Crystal	Symmetry	Functional	Remark	Magnetic moment per atom [μB/atom]	experiment
delafossite AgRhO2	R-3m	r2SCAN+rVV10	-	0.00	-
rhombohedral LaCoO3	R-3c	r2SCAN+U	-	0.00	LaCoO3 (phase not stated): saturation moment per atom = 0.12 μB (10 K, tensile-strained epitaxial film on LSAT(110), magnetization curve)
orthorhombic Cs2Ag3TeBr3	Pmm2	r2SCAN+rVV10	-	0.00	-
rhombohedral EuSiF6	R-3m	r²SCAN	the magnetic order is undecided	0.88	-
tetragonal RaCuN	P42/mmc	r2SCAN+rVV10	-	0.00	-
trigonal BaCa2N2	P-3m1	r²SCAN	-	0.00	-
orthorhombic MgSnO3	Pnma	r²SCAN	-	0.00	-
Li2GeO3	C2/m	PBE0	-	0.00	-
rhombohedral ZnSi7AsP	R3m	r²SCAN	-	0.00	-
tetragonal Ac2MgSiAs	P4/nmm	r²SCAN	-	0.00	-
KSbF6	P42/mcm	r²SCAN	-	0.00	-
cubic Ca2PCl	Fd-3m	r2SCAN+rVV10	-	0.00	-